DFT results

According to PBEsol, YSc₃Zn₄ in P4/mmm, tetragonal (remark: without LO-TO splitting) has an ω_max(Γ) of 236 cm^-1. According to r2SCAN, ordered AlAs₀.₂Sb₀.₈ in I4̄, tetragonal (at 1.5 GPa) has a lowest zone-center optical phonon frequency (negative if imaginary) of 86.66 cm^-1, an average κL at 300 K of 40.01 W/m-K, a lattice contribution to the thermal conductivity normal to the c axis at 300 K of 40.08 W/m-K, a c-axis κ_lat at 300 K of 39.87 W/m-K and a Tr(κL)/3 at 300 K with zero isotopic mass variance of 40.83 W/m-K.